Calculated properties

β-Si3N4(0001) with 6.0 NH2 and 6.0 NH per nm², surface N atom (bonded to 2 H and Si, and to Br of the adsorbate; donating an H bond to N; level with the adsorbate-free surface's top heavy atom) beside intact adsorbed Br2, coverage 0.67 per nm²
functional: r2SCAN on r2SCAN+rVV10 geometries
ground-state q_Bader(N): -1.47 e
Bader charge of N with the core hole (hole charge included): -1.38 e